HISS run on monoclinic ZrO2 (P21/c), interstitial N, net spin 0 μB at charge +1 and 1 μB at charge 0, in a metastable form at charge +1 (remark: a lower electronic state was found; one charge is never the lowest (negative U); the carrier changes its orbital on the way; one vibration describes it poorly; from an extrapolated curve; such barriers missed their lab check, and real ones can be far lower) finished: ΔE_b for electron capture, q = +1 (classical, from potential energy curves along the configuration coordinate) = 0.41 eV
HSE06 run on α-Al2O3 (R-3c), C_{O} defect, overall spin moment 2 μB when the defect charge is 0, 1 μB when it is -1 (remark: such barriers missed their lab check, and real ones can be far lower) finished: ΔE_b for electron capture, q = 0 (classical, from potential energy curves along the configuration coordinate) = 1.50 eV, electron capture barrier from Marcus theory (initial charge state 0) = 1.51 eV, hole capture barrier from Marcus theory (initial charge state -1) = 0.93 eV
DD-r²SCAN run on beta-Ga2O3, P_{O} defect, on the O site with 4 Ga neighbours at a mean 2.01 Å, and after taking an electron on the O site with 3 Ga neighbours at a mean 1.87 Å, net spin 0 μB at charge +7 and 1 μB at charge +6 (remark: it has rearranged away from the named sites; the same atoms are lower as another defect; one charge is never the lowest (negative U); an unsure charge correction; one vibration describes it poorly; the host also self-traps holes; such barriers missed their lab check, and real ones can be far lower) finished: ΔE_b for hole capture, q = +6 (classical, from potential energy curves along the configuration coordinate) = 0.04 eV
HSE06 run on monoclinic HfO2 (P21/c), H_{i}–Mg_{Hf} pair, overall spin moment 1 μB when the defect charge is 0, 0 μB when it is -1 (remark: one charge is never the lowest (negative U); such barriers missed their lab check, and real ones can be far lower) finished: ΔE_b for electron capture, q = 0 (classical, from potential energy curves along the configuration coordinate) = 1.54 eV
HISS run on HfZrO4 (Pc), Fe_{Hf} defect, total magnetic moment 4 μB for q = +2 and 5 μB for q = +1, metastable configuration at q = +1 (remark: the same atoms are lower as another defect; a lower electronic state was found; the host also self-traps holes; such barriers missed their lab check, and real ones can be far lower) finished: ΔE_b for hole capture, q = +1 (classical, from potential energy curves along the configuration coordinate) = 0.06 eV, hole capture barrier from Marcus theory (initial charge state +1) = 0.10 eV